Calculated properties

With PBEsol on HSE06 geometries, we obtain for the F-Nb pair (F_i–Nb_Zr) in baddeleyite (ZrO2) (charge -2, spin 1, about C1 symmetry) a total fluorine spin population of 0.01 electrons, a total niobium spin population of 1.24 electrons, a total oxygen spin population of 0.47 electrons and a total zirconium spin population of 0.29 electrons.